tetragonal Ba$_{3}$LaAg$_{4}$ (space group P4/mmm), (110)-oriented surface, 11.1 Å film
functional: GGA-PBEsol
surface energy: 0.54 J/m2